* Cd1 In1 Pd1 Ru1 (space group F-43m): AM05 density of states within about 0.2 eV of the Fermi level 0.449 states/eV per atom, mean Fermi velocity 4.940 10⁵ m/s, shear modulus (Hill average) 64.01 GPa, Young's modulus (Hill average) 169.4 GPa, elastic constant C11 206.2 GPa, elastic constant C12 136.9 GPa
* D03 triiron aluminide, under biaxial strain of +3.6% in the (111) plane: HSE06 hybrid DFT lowest optical phonon at the zone centre (negative if imaginary) 188.1 cm⁻¹
* O5 Ti4 (space group I4/m): GFN1-xTB (tight binding) lowest optical phonon at the zone centre (negative if imaginary) 119.0 cm⁻¹
* ZnAl<sub>2</sub>Se<sub>4</sub> (zinc aluminum selenide) (space group P-42m), +0.75% axial strain in the [110] direction: PBEsol+U lowest optical phonon at the zone centre (negative if imaginary) 81.16 cm⁻¹, mean electronic relative permittivity 6.594, long-wavelength refractive index (mean over directions) 2.568
* Hg2 S1 Se1 (space group C2/m): r2SCAN meta-GGA formation energy -0.16 eV/atom
* Br1 F2 Na1 (space group P6<sub>3</sub>/mmc), -1.5% [0001] uniaxial strain, lateral dimensions fixed: HSE06 hybrid DFT theoretical smallest direct gap 3.235 eV
* Al3 N8 Sc4 Y1 (space group R3m): N12 formation energy -1.37 eV/atom
* Cd2 Pb2 Se1 Te3 (space group R3m): TASK (remark: doubtful) hole mass (harmonic mean over directions) 0.417 m_e
* hcp ruthenium (space group P6<sub>3</sub>/mmc), +3% axial strain in the [0001] direction: DFT (PBEsol) lowest optical phonon at the zone centre (negative if imaginary) 185.8 cm⁻¹
* Se2 Zr3 (space group I4/mmm): BEEF-vdW bulk modulus 51 GPa
* Cd5 Hg1 Se2 Te4 (space group C2): HSE06 hybrid DFT (remark: doubtful: it includes the strain energy of another functional's geometry) energy of mixing from Hg3SeTe2 and Cd3SeTe2 in the I-4m2 structure 5.153 meV/atom
* Cr1 W2 (space group C2/m): DFT (PBEsol) (remark: without LO-TO splitting) highest zone-center phonon 280 cm-1